First-principles data

Compound; Symmetry; System; Functional; Result
Be2Cd2MgTe5; I-4m2, No. 119; +1.12% shear strain between [001] and [110]; r²SCAN; "E_strained − E_unstrained 0.266 meV per atom; shearing stress 0.258 GPa"
Au3Se4V; P-43m, No. 215; +1.5% biaxial strain in the (110) plane, other dimensions held; r²SCAN+rVV10; "E_strained − E_unstrained 2.907 meV per atom; mean in-plane stress σ∥ (positive = tensile) 1.145 GPa"
BiErPt; F-43m, No. 216; +2% biaxial strain in the (001) plane; CHGNet 0.3.0 (machine-learned potential); "E_strained − E_unstrained 4.220 meV per atom; mean in-plane stress σ∥ (positive = tensile) 1.400 GPa"
wurtzite BeO; P63mc, No. 186; +6.75% shear strain between [1-100] and [11-20]; r²SCAN; "E_strained − E_unstrained 16.39 meV per atom; shearing stress 11.35 GPa"
As4Li6LuY; C2/m, No. 12; +3% biaxial strain in the (100) plane; GGA-PBEsol; "E_strained − E_unstrained 13.07 meV per atom; mean in-plane stress σ∥ (positive = tensile) 3.965 GPa"
MgV2S6; C2/m; +3% biaxial strain in the (001) plane; GGA-PBEsol; "E_strained − E_unstrained 7.050 meV per atom; mean in-plane stress σ∥ (positive = tensile) 1.624 GPa"
Ga5N2As2Sb; R3m; +2% biaxial strain in the (0001) plane, other dimensions held; r²SCAN; "E_strained − E_unstrained 8.571 meV per atom; mean in-plane stress σ∥ (positive = tensile) 3.460 GPa"
BaO3Zr; I4/mcm, No. 140; +4.5% shear strain between [110] and [001]; GGA-PBEsol; "E_strained − E_unstrained 7.334 meV per atom; shearing stress 3.714 GPa"
Cl4F4KRb3; Amm2, No. 38; +5.4% shear strain between [001] and [100]; r²SCAN; "E_strained − E_unstrained 0.888 meV per atom; shearing stress 0.221 GPa"
O2Si; C2, No. 5; -1.6% biaxial strain in the (010) plane; GGA-PBEsol; "E_strained − E_unstrained 1.978 meV per atom; mean in-plane stress σ∥ (positive = tensile) -1.253 GPa"
PdTa; P4/nmm, No. 129; +0.8% uniaxial strain along [100]; SevenNet-0 (machine-learned potential); "E_strained − E_unstrained -0.034 meV per atom; uniaxial stress (+ tensile, − compressive) -0.071 GPa"
CdZn2SeTe2; P2; +2.4% uniaxial strain along [010]; DFT-LDA; "E_strained − E_unstrained 2.947 meV per atom; uniaxial stress (+ tensile, − compressive) 1.622 GPa"
Cd4S2Se3Zn; R3m, No. 160; +2% biaxial strain in the (0001) plane, other dimensions held; PET-OMAD-S (machine-learned potential); "E_strained − E_unstrained 7.532 meV per atom; mean in-plane stress σ∥ (positive = tensile) 2.250 GPa"
Si2Sn; I-4m2, No. 119; -1% biaxial strain in the (001) plane; DFT-LDA; "E_strained − E_unstrained 1.912 meV per atom; mean in-plane stress σ∥ (positive = tensile) -1.293 GPa"
VPd2Pt; P4/mmm; -2.4% biaxial strain in the (100) plane; SevenNet-l3i5 (machine-learned potential); "E_strained − E_unstrained 13.65 meV per atom; mean in-plane stress σ∥ (positive = tensile) -6.442 GPa"
LaNa2S3ScSe; Pm, No. 6; +2% biaxial strain in the (010) plane; r²SCAN; "E_strained − E_unstrained 5.348 meV per atom; mean in-plane stress σ∥ (positive = tensile) 1.758 GPa"